Calculated properties

formula  space group  case  theory  surface energy [J/m2]
HfTi(010) surface  Cm  4.6 Å film  DFT-PBEsol  2.0
Ga6AsP2Sb3(10-10) surface  P31m  12.5 Å film  PET-MAD-S 1.6 (machine-learned potential)  0.5